Within r2SCAN+rVV10, a surface F atom (bonded to 2 Hf; 0.3 Å below the adsorbate-free surface's top heavy atom; one of 2 alike) beside intact adsorbed SiMe3(OMe) on fluorinated monoclinic HfO2(-111) with a surface F density of 18.3 × 10¹⁴ cm⁻² (coverage 0.76 per nm²) (remark: the surface is metastable, as it has a lower form; a bond of the surface opens) is found to have a shortest bond length F-Hf of 1.97 Å and a longest bond length F-Hf of 2.45 Å.